First-principles data

compound	symmetry	case	functional	remark	result
WC-type ZrSe(11-20) slab	-	10.6 Å thick layer	HSE06	-	calculated energy gap 0.00 eV
Sn2Si3C2Ge3	C2	neutral Ge-on-C antisite, 30-atom cell, from the pure elements	PBEsol	-	E_form -0.23 eV
Ba3Cu2O5	Immm	(010) surface, 4.0 Å film	HSE12s+SOC	-	calculated energy gap 0.38 eV
Ti2CO	P4/mmm, no. 123	-	MACE-MPA-0 (machine-learned potential)	-	bulk elastic modulus 275 GPa
Zr2Ni7(001) slab	C2/m, no. 12	6.0 Å thick layer	r2SCAN	-	specific surface energy 2.41 J m-2
ZrNi2Si2	I4/mmm, no. 139	substitutional Cr on the Zr site (Cr_Zr), sublattice concentration 1/5	BLYP	doubtful: it includes the strain energy of another functional's geometry	substitutional energy 2.82 eV
TiPt4Pd3Si8	Pm, no. 6	-	PBEsol	-	mean density of states in a window of roughly ±0.4 eV centred on EF 0.379 states/eV per atom
MnCo2Al3	P4/mmm	(110) surface, 8.0 Å film	PBEsol	-	mean nearest-neighbour distance 2.421 Å; film thickness (nucleus to nucleus) 6.245 Å; minimum distance between any two atoms 2.379 Å
TiWB2(010) slab	Pmc2_1, no. 26	9.0 Å thick layer	r2SCAN	-	mean nearest-neighbour distance 2.042 Å; film thickness (nucleus to nucleus) 7.632 Å; minimum distance between any two atoms 1.760 Å
MnS2	R-3m, no. 166	2D slab, 4-layer slab	rVV10	-	cleavage energy 0.33 J m-2
Ti3FeAl3Si2	P-62m, no. 189	-	M06-SX	-	mean density of states in a window of roughly ±0.4 eV centred on EF 0.376 states/eV per atom
CsNaMgO2(110) slab	C2/c, no. 15	10.0 Å thick layer	PBEsol	-	specific surface energy 0.41 J m-2
Ti2V2ZnAlC2	Imm2, no. 44	-	PBEsol	-	formation energy per atom -0.59 eV/atom
Zn4SSeTe2	I-4	Cl substituting for Se, 1 in 4	r2SCAN	-	cell length a 5.839 Å; unit-cell parameter c 11.71 Å; average nearest-neighbor distance at the 4-coordinate dopant site 2.603 Å; ΔV_atom/V_atom 1.433 %
CaY2Au3(101) slab	P4/mmm, no. 123	10.1 Å thick layer	r2SCAN	-	mean density of states in a window of roughly ±0.2 eV centred on EF 0.707 states/eV per atom
AuAgIn4	P4/mmm	(101) surface, 3.8 Å film	LDA	doubtful	WF 4.22 eV